Simulation summary

## BiTl2LaSe4 (P2/m, No. 10), neutral point defect V_Bi, 32-atom cell
DFT-PBEsol results
remark: doubtful: the moment doesn't fit the electron count, so bands are partly filled on this k-mesh
M_tot per cell: 0.568 μ_B
maximum site-projected spin moment: 0.059 μ_B

## ZnGaInO4 (R3m, No. 160), point defect Nb_In, 1 in 4
DFT (LDA) results
remark: doubtful: the moment doesn't fit the electron count, so bands are partly filled on this k-mesh
M_tot per cell: 1.31 μ_B
maximum site-projected spin moment: 0.880 μ_B